Computed values

1. Mg12Cd5GaSe6S12 (Cm): HSEsol net magnetic moment μ 0.00 μ_B/atom
2. orthorhombic CaVO3 (Pnma): r2SCAN+U net magnetic moment μ 0.00 μ_B/atom